First-principles data

According to PBEsol ΔSCF on HSE06+D3(BJ) geometries, an Al atom (bonded to 4 O at 1.74 to 1.82 Å; 2.2 Å into the amorphous Al2O3 from the interface) in a stack of a-Al2O3/ML-WSe2 (remark: atoms' shifts narrowly missed their lab check; one small model of the interface; the frozen core made Al's shifts 12% off in test molecules) has an Al 2p core-level shift with respect to the mean binding energy in the a-Al2O3 interior of -0.08 eV, an Al 2p BE shift due to initial-state effects, relative to the average BE inside the a-Al2O3 layer of -0.09 eV and a final-state (relaxation) component of the Al 2p chemical shift referenced to the mean peak position inside the amorphous Al2O3 of 0.01 eV.
According to r2SCAN ΔSCF, C on N's site next to a vacancy of N in wurtzite AlN [P63mc] (charge +2, atom: Al with 2 N at 1.83 Å and 1 C at 1.85 Å, 1.8 Å from the defect) (remark: such values missed their lab check, which had only other elements) has an Al 2p XPS chemical shift relative to the defect-free host of 0.66 eV, an initial-state Al 2p binding-energy shift with respect to the pristine crystal of 0.86 eV and a final-state contribution to the Al 2p core-level shift relative to the perfect crystal of -0.20 eV.
At the r2SCAN ΔSCF on HSE06 geometries level, an Al atom (bonded to 3 O at 1.77 to 1.89 Å and 1 N at 1.83 Å; 0.4 Å into the amorphous Al2O3 from the interface) in a stack of all-amorphous Al2O3-on-Si3N4 stack (remark: atoms' shifts narrowly missed their lab check; one small model of the interface; the frozen core made Al's shifts 12% off in test molecules) shows an Al 2p core-level shift with respect to the mean binding energy in the a-Al2O3 interior of -0.57 eV.
According to r2SCAN ΔSCF, C(i) in α-Al2O3 [R-3c] (charge +4, atom: Al with 5 O at 1.70 to 2.01 Å and 1 C at 2.18 Å, 2.2 Å from the defect) (remark: such values missed their lab check, which had only other elements; metastable, as the same atoms form a lower defect) has an Al 2p XPS chemical shift relative to the defect-free host of 2.27 eV, an initial-state Al 2p binding-energy shift with respect to the pristine crystal of 2.25 eV and a final-state contribution to the Al 2p core-level shift relative to the perfect crystal of 0.02 eV.
According to HSE06 ΔSCF on r2SCAN geometries, the Al(Zr)–H(i) complex in ZrHfO4 [Pc] (polar orthorhombic phase, Hf and Zr in alternate (001) planes, charge -2, atom: Al with 6 O at 1.91 to 2.07 Å, part of the defect) (remark: such values missed their lab check, which had only other elements) has a ΔE_B(Al 2p) relative to Al_Hf (q = -1) of -0.10 eV.
At the r2SCAN ΔSCF on HSE06 geometries level, an Al atom (bonded to 3 O at 1.77 to 1.78 Å and 1 Si at 2.39 Å; 1.6 Å from the defect's centre; 2.0 Å into the amorphous Al2O3 from the interface) at an O vacancy (charge 0; 0.6 Å into the amorphous Al2O3 from the interface) in a stack of amorphous Al2O3 on amorphous SiO2 (remark: atoms' shifts narrowly missed their lab check; one small model of the interface; the frozen core made Al's shifts 12% off in test molecules) shows an Al 2p core-level shift relative to the same atom in the defect-free structure of -0.33 eV.
According to PBEsol ΔSCF on HSE06 geometries, an Al atom (bonded to 6 O at 1.88 to 2.20 Å; 0.6 Å into the amorphous Al2O3 from the interface) in a stack of amorphous Al2O3 on amorphous InGaZnO4 (remark: atoms' shifts narrowly missed their lab check; one small model of the interface; the frozen core made Al's shifts 12% off in test molecules) has an Al 2p core-level shift with respect to the mean binding energy in the a-Al2O3 interior of 0.40 eV, an Al 2p BE shift due to initial-state effects, relative to the average BE inside the a-Al2O3 layer of 0.62 eV and a final-state (relaxation) component of the Al 2p chemical shift referenced to the mean peak position inside the amorphous Al2O3 of -0.22 eV.
At the PBEsol ΔSCF on HSE06 geometries level, an Al atom (bonded to 1 H at 1.80 Å and 5 O at 1.87 to 2.03 Å; bonded to the added H; 4.2 Å into the amorphous Al2O3 from the interface at the N face (000-1) of GaN) at interstitial H (charge -1; 5.0 Å into the amorphous Al2O3 from the interface at the N face (000-1) of GaN) in a stack of Al2O3/GaN(0001) stack (remark: atoms' shifts narrowly missed their lab check; one small model of the interface; the glass has partly ordered; the frozen core made Al's shifts 12% off in test molecules) shows an Al 2p core-level shift with respect to the mean binding energy in the interior of a-Al2O3 without the defect of -0.27 eV, an Al 2p ΔBE (initial-state part, ref. mean BE inside a-Al2O3 without the defect) of 0.00 eV and a total minus initial-state Al 2p BE shift, both measured from the mean line inside the amorphous Al2O3 with the defect absent of -0.27 eV.
At the HSE06 ΔSCF on r2SCAN geometries level, the Al(Si)–Ge(Si) complex in alpha-quartz SiO2 (charge -1, atom: Al with 4 O at 1.73 to 1.74 Å, part of the defect) (remark: such values missed their lab check, which had only other elements) shows a ΔE_B(Al 2p) relative to Al_Si (q = -1) of 0.01 eV.
According to r2SCAN ΔSCF on HSE06 geometries, an Al atom (bonded to 4 O at 1.74 to 1.86 Å; 2.3 Å from the defect's centre; 4.1 Å into the amorphous Al2O3 from the interface at the N face (000-1) of Al0.25Ga0.75N) at an O vacancy (charge 0; 3.2 Å into the amorphous Al2O3 from the interface at the N face (000-1) of Al0.25Ga0.75N) in a stack of Al2O3/Al0.25Ga0.75N(0001) stack (remark: atoms' shifts narrowly missed their lab check; one small model of the interface; the glass has partly ordered; the frozen core made Al's shifts 12% off in test molecules; includes this model's interface dipole) has a ΔE_B(Al 2p) with respect to the mean E_B inside the Al0.25Ga0.75N without the defect of 1.01 eV.
At the PBEsol ΔSCF on r2SCAN geometries level, an Al atom (bonded to 5 O at 1.76 to 2.13 Å; 4.0 Å into the amorphous Al2O3 from the electrode's outer plane) in a stack of amorphous Al2O3 between TiN(001) electrodes (remark: atoms' shifts narrowly missed their lab check; one small model of the interface; the stack has a lower, rebuilt form; the shift's zero is unsure by a few tenths of an eV; the frozen core made Al's shifts 12% off in test molecules) shows an Al 2p binding energy shift relative to the average in amorphous Al2O3 at 3 to 5.5 Å from the metal of -0.07 eV, an Al 2p BE shift excluding final-state screening, referenced to the mean line of the amorphous Al2O3 region 3 to 5.5 Å from the metal of -0.12 eV and a total minus initial-state Al 2p core-level shift (both relative to the mean line in amorphous Al2O3 at 3 to 5.5 Å from the metal) of 0.05 eV.
At the r2SCAN ΔSCF level, the Al(Ga)–Mg(Zn) complex in ZnGaInO4 [P2/m] (Ga and Zn ordered in rows, charge 0, atom: Al with 5 O at 1.80 to 2.08 Å, part of the defect) (remark: such values missed their lab check, which had only other elements) shows a ΔE_B(Al 2p) relative to Al_Ga (q = 0) of -0.01 eV, an initial-state Al 2p binding-energy shift with respect to the Al_Ga defect with charge 0 of -0.03 eV and a final-state relaxation contribution to the Al 2p BE shift (reference: Al on the Ga sublattice at charge 0) of 0.02 eV.